When orthorhombic ScSeCl [Pmmn] is calculated with EV93 (remark: doubtful), the hole mass (harmonic mean over directions) is 0.607 m_e.
When the (100) surface of monoclinic BaSnNb2O8 [C2/m] (d_slab = 13.5 Å) is calculated with DFT-PBEsol, the surface energy is 1.56 J/m2.
We ran PBEsol+DMFT on monoclinic Sc2Mn2CoAl [C2/m] and found that its calculated band gap is 0.00 eV.
When the (100) surface of tetragonal Fe4CoPt3 [I4/mmm] (d_slab = 5.6 Å) is calculated with DFT-HSE06 (remark: doubtful: it includes the strain energy of another functional's geometry), the surface energy is 2.03 J/m2.